Calculated properties

Compound, Symmetry, System, Functional, Calculated band-gap energy [eV]
tetragonal TiMo8, I4/mmm, -, HISS, 0.00
rhombohedral ScGa6As7, R3m, -, DFT-HSE06, 1.39
trigonal V4Mo3Ru2, P-3m1, at 4 GPa, M06-SX, 0.00
TaNbNiAl5, Pmm2, -, DFT-PBEsol, 0.00